the study of doping limits (r²SCAN, against HSE06's band edges) gives RbAc6P5Te2 (space group R-3m) a p-type doping limit relative to the valence band maximum of 0.65 eV and an n-type doping limit below the CBM of -1.49 eV.
the study of doping limits (r²SCAN, against HSE06's band edges) predicts that Zr2N2Se (space group P63/mmc, no. 194) has a p-type doping limit relative to the valence band maximum of -0.06 eV and an n-type doping limit below the CBM of -1.42 eV.